1. amorphous SiO2 with a surface OH density of 4.1 nm⁻², band of the bend of OH bonded to Si (the highest in wavenumber of 4 such; one mode per cell), cell covering 1.5 square nanometres: HSE06-D3(BJ) (remark: not checked against measurements; one small patch, and a learned potential made the glass) infrared band strength per cell for out-of-plane polarisation 30 km/mol
2. F atom loss from gaseous MoF6 to form MoF5: B2GP-PLYP-D3(BJ)//ωB97X-D3(BJ) (remark: not checked against measurements) bond strength (BDE, 0 K) 3.77 eV
3. zinc blende SiGe, C substituting for Si complexed with a missing Si atom (C_Si–v_Si), an ordered alloy, charge -1, spin 1/2, about Cs symmetry, nucleus: Si with 4 Ge at 2.40 to 2.41 Å, 2.41 Å from the atom with the most spin, mean of 2 alike: HSE06 (remark: the ground state is unsure; may be spin-contaminated) Voronoi spin population of the atom 0.052 electrons, s-orbital spin population in the atom's PAW sphere 0.003 electrons, p-projected spin magnetization within the atom's PAW sphere 0.016 electrons, integrated d spin density inside the atomic PAW sphere 0.002 electrons
4. isolated Cu adatom on Rh(100): r2SCAN+rVV10 (remark: the program warned about an electronic state) nearest-neighbor Rh distance at the lowest-energy site 2.51 angstrom, height above the topmost atom of the clean surface at the most stable adsorption site 1.62 angstrom, Bader charge in the most favourable adsorption site 0.16 e, abs(ms) of the adatom from Hirshfeld partitioning, lowest-energy adsorption site 0.00 μB